Calculated properties

Task: estimate the hybrid DFT (HSE06) result for a Sr_{Hf}-S_{O} pair in monoclinic HfO₂ in #14 (charge +1, spin 1/2, on the O site with 3 Hf at a mean 2.08 Å, about C1 symmetry, nucleus: O with 1 S at 2.03 Å and 3 Hf at 2.15 to 2.21 Å, 2.03 Å from the atom with the most spin) (remark: this charge is never the stable one).
Answer: p contribution to the site's PAW-sphere spin magnetisation 0.184 electrons

Task: estimate the r2SCAN+rVV10 result for a loss peak (mostly the O-H stretch of hydrogen-bonded OH bonded to Si) in the infrared difference spectrum (after less before, reacting groups only, field normal to the surface, 20 cm-1 line width) of the step O-H* + O-HfI3* → (O)2HfI2* + HI (earlier: HfI4 binds at O-H and loses I as HI) on SiO₂ (amorphous, surface OH: 4.1 nm⁻²) (simulation cell of 1.5 nm²) (remark: such values missed their lab check in r2SCAN+rVV10; one small patch, and a learned potential made the glass; the product may have lower forms).
Answer: harmonic frequency 3540 1/cm

Task: estimate the r2SCAN on HSE06 geometries result for the Os_{Si} defect in beta-Si₃N₄ in #176 (charge -1, spin 1/2, about Cs symmetry, nucleus: Si with 4 N at 1.67 to 1.73 Å, 3.15 Å from the atom with the most spin) (remark: the isotropic part lacks core polarization).
Answer: Si-29 contact hyperfine constant -13.1 MHz and b(²⁹Si) (A∥ = a + 2b) -1.54 MHz

Task: estimate the PW6B95-D3(BJ)//ωB97X-D3(BJ) result for the product complex of the gas-phase abstraction WOF4 + GeH3 → WOF3 + GeH3F (doublet) (remark: not checked against measurements; strong spin-orbit coupling is left out).
Answer: enthalpy at 298 K with respect to the infinitely separated reactants -79.6 kJ/mol

Q: What does DFT (r2SCAN) give for InP (F-43m) with Y on 6.25% of the In sites (1.2×10²¹ cm⁻³) (periodic array of neutral dopants, at the undoped r2SCAN+rVV10 lattice, no spin-orbit coupling) (remark: not checked against measurements)?
A: The valence-band shift ΔEv relative to the undoped crystal, aligned at the host cores is -0.123 eV, the band-unfolding weight of the VBM state is 94 %, the fraction of the valence band edge state on yttrium is 4.1 %, the shift of the conduction band minimum on doping, referenced to the host atomic cores is 0.138 eV, the band-unfolding weight of the CBM state is 91 % and the fraction of the conduction band edge state on yttrium is 0.7 %.

Q: What does RPBE on rescaled rev-vdW-DF2 geometries give for Hf substituted for one N atom 0.8 Å below the N-terminated ε-TaN(101̄1) surface (optimized geometry has Hf off its nominal site) (remark: the same calculation in rev-vdW-DF2 missed its lab check on pure metals; reference state: metastable, as a structure with a displaced host atom lies over 1 eV lower)?
A: The seg. energy (ref. like site at depth 4.8 Å, negative favors this site) is -8.42 eV.

Task: estimate the RPBE ΔSCF on r2SCAN+rVV10 geometries result for a surface Pt atom (bonded to 9 Pt, and to C of the adsorbate; 0.2 Å above the adsorbate-free surface's top heavy atom; one of 2 alike) beside reacted InMe3 (split into CH3In (on Pt) and 2 × CH3 (on Pt)) on Pt(111) (clean surface) (θ = 0.94 nm⁻²) (remark: its lab check passed, but had no case like this; other products may be lower).
Answer: EB(Pt 4f7/2) (EF = 0, calibrated to one experimental line) 71.45 eV and Pt 4f7/2 binding energy shift relative to the substrate peak 0.39 eV

Task: estimate the RPBE on r2SCAN+rVV10 geometries result for an orthorhombic (Pca2_1) Hf₀.₅Zr₀.₅O₂(111) ferroelectric capacitor with Ru(0001) electrodes at zero bias (6 cation planes thick, ordered alloy, hcp Ru strained to fit the film, abrupt single-domain model, polarization counted from cubic fluorite, with Hf in place of all the outermost cations at its top interface, polarized toward the top interface) (remark: not checked against measurements).
Answer: top-interface n-type SBH change from its stoichiometric value -0.11 eV